First-principles data

[DFT-r2SCAN] MgCu₄P₂, (001)-oriented film, approximately 9 Å thick, indexed in the ordered unit cell, with Hg on the outermost Mg sites: WF = 4.74 eV